Q: What does r2SCAN+U give for MgCoP2O7 (magnesium cobalt pyrophosphate) (P-1)?
A: The formation energy is -2.50 eV per atom.

Q: What does r²SCAN give for the rubidium magnesium plutonium oxide Rb2MgPu3O12 (R-3m)?
A: The formation energy is -2.50 eV per atom.

Task: estimate the r²SCAN result for the Ag-Ga-Al compound Ag5GaAl6 (C2/m).
Answer: formation energy 0.01 eV per atom

Q: What does r²SCAN give for LaRhSi (Pnma)?
A: The formation energy is -0.98 eV per atom.

Q: What does r²SCAN give for the zirconium ruthenium silicide ZrRuSi (Pnma)?
A: The formation energy is -0.98 eV per atom.

Task: estimate the r²SCAN result for the lithium zinc sulfide Li2ZnS2 (P3m1).
Answer: formation energy -1.26 eV per atom

Q: What does r2SCAN+rVV10 give for the barium copper arsenide Ba2Cu2As3 (Cmcm)?
A: The formation energy is -0.76 eV per atom.

Task: estimate the r²SCAN result for the Mg-Rh-Ag compound Mg4RhAg (P4/mmm).
Answer: formation energy -0.29 eV per atom

Q: What does r²SCAN give for ordered Zr0.5Ti1.5Mo (P4/mmm)?
A: The formation energy is -0.01 eV per atom.

Q: What does r2SCAN+U give for WRb3I2F6 (C2/m)?
A: The formation energy is -2.47 eV per atom.

Task: estimate the r2SCAN+rVV10 result for the actinium platinum iodide AcPtI (P-3m1).
Answer: formation energy -1.45 eV per atom

Task: estimate the r2SCAN+U result for the potassium chromium oxide K2CrO3 (C2/c).
Answer: formation energy -2.03 eV per atom

Q: What does r²SCAN give for the Hf-Pd-Au-Al compound Hf3PdAu2Al3 (P-62m)?
A: The formation energy is -0.72 eV per atom.

Task: estimate the r2SCAN+rVV10 result for YCuMgTe3 (P21/m).
Answer: formation energy -1.03 eV per atom

Task: estimate the r2SCAN+rVV10 result for ordered Cd0.5Zn0.5Cl2 (C2/m).
Answer: formation energy -1.40 eV per atom

Q: What does r²SCAN give for the Zr-Pd-Au compound ZrPd14Au (P4/mmm)?
A: The formation energy is -0.24 eV per atom.

Task: estimate the r²SCAN result for the niobium tin germanide Nb5Sn2Ge (I4/mcm).
Answer: formation energy -0.32 eV per atom

Task: estimate the r²SCAN result for Y2Ru2Zn15 (R-3m).
Answer: formation energy -0.26 eV per atom

Task: estimate the r²SCAN result for K4IO5 (I4).
Answer: formation energy -1.28 eV per atom

Q: What does r²SCAN give for the scandium tin carbide Sc4Sn2C (I4/mmm)?
A: The formation energy is -0.85 eV per atom.

Task: estimate the r²SCAN result for the Y-Mn-Ni compound Y2MnNi9 (P4/mmm).
Answer: formation energy -0.13 eV per atom

Q: What does r²SCAN give for the Mg-Pd-Cu compound Mg8PdCu2 (Immm)?
A: The formation energy is -0.15 eV per atom.

Task: estimate the r²SCAN result for NiIr (Pnma).
Answer: formation energy 0.04 eV per atom

Q: What does r²SCAN give for KAlGe2O6 (C2/c)?
A: The formation energy is -2.20 eV per atom.

Task: estimate the r2SCAN+U result for the barium neptunium titanium oxide Ba2NpTiO6 (Fm-3m).
Answer: formation energy -3.42 eV per atom

Task: estimate the r²SCAN result for LiSmSn (P63mc).
Answer: formation energy -0.77 eV per atom

Q: What does r²SCAN give for Ta2CrRu (P4/mmm)?
A: The formation energy is -0.26 eV per atom.

Q: What does r2SCAN+U give for CoV2O6 (cobalt metavanadate) (P21/c)?
A: The formation energy is -2.09 eV per atom.

Task: estimate the r²SCAN result for the Ba-Mg-In compound Ba2Mg3In5 (P-4m2).
Answer: formation energy -0.37 eV per atom

Task: estimate the r²SCAN result for Sc3MnNi8 (R3m).
Answer: formation energy -0.43 eV per atom

Q: What does r2SCAN+U give for MnGaRuO6 (P42nm)?
A: The formation energy is -1.65 eV per atom.

Task: estimate the r²SCAN result for the Pd-Au-Al compound Pd6Au3Al (P21/m).
Answer: formation energy -0.33 eV per atom